Calculations on SrMgNi(PO₄)₂ (P-1) with r2SCAN+U yield a vib. free energy (50 K) of 87 meV atom⁻¹, a vib. free energy (100 K) of 85 meV atom⁻¹, a vib. free energy (200 K) of 78 meV atom⁻¹, a vib. free energy (298 K) of 63 meV atom⁻¹, a vib. free energy (600 K) of -12 meV atom⁻¹ and a vib. free energy (1000 K) of -164 meV atom⁻¹.
Calculations on CsK₄I₅ (Immm) with r2SCAN+rVV10 yield a mean onsite force constant of the cesium atoms of 35 N/m, a mean onsite force constant of the potassium atoms of 24 N/m and a mean onsite force constant of the iodine atoms of 26 N/m.
With r²SCAN, we obtain for Ag2ZnSnS4 (I-42m) an electron Fröhlich parameter αe of 0.326, a polaron binding energy for electrons of 11 meV, an e⁻ polaron eff. mass of 0.16 m_e, a Frohlich coupling strength for holes of 0.727, an Eb (hole polaron) of 25 meV and a polaron-renormalised hole mass of 0.93 m_e.
Calculations on AgZn₂GaO₄ (I-42m) with r2SCAN + SOC (remark: The undoped crystal's own electrons and holes change the coefficient by 10 μV/K or more up to 10¹⁹ per cm³ at 600 K and up to 10²⁰ at 900 K, and the second set's often at heavier doping and lower temperature too. Those values, of which some even have their sign reversed, hang on the gap, and on giving electrons and holes the same relaxation time. r2SCAN usually makes a gap too narrow. HSE06 gives these bands a gap of 1.60 eV) yield a Seebeck coefficient S (undoped, DOS scattering, 300 K) of -648 uV/K, a Seebeck coefficient S (undoped, DOS scattering, 600 K) of -284 uV/K and a Seebeck coefficient S (undoped, DOS scattering, 900 K) of -178 uV/K.
With r2SCAN + SOC, we obtain for free holes in CdZnS₂ (I-42d) a Seebeck coefficient (1e+18 cm⁻³ doping, 300 K) of 584 uV/K, a Seebeck coefficient (1e+19 cm⁻³ doping, 300 K) of 388 uV/K, a Seebeck coefficient (1e+20 cm⁻³ doping, 300 K) of 207 uV/K and a Seebeck coefficient (1e+21 cm⁻³ doping, 300 K) of 69 uV/K.
Calculations on SrAl₂C₂ (P-3m1) with r²SCAN yield a cV(298 K) of 0.561 J/g·K.
With r²SCAN, we obtain for La2Bi4O9 (C2) (remark: signs depend on the cell's orientation) a 41 component of the linear electro-optic tensor r of -0.91 pm/V and a 52 component of the linear electro-optic tensor r of -0.68 pm/V.
Calculations on YbCo₂ (Fd-3m) with GGA-PBEsol yield an EPC constant λ for minority-spin electrons of 0.75 and a spin-resolved λtr for the minority channel of 0.72.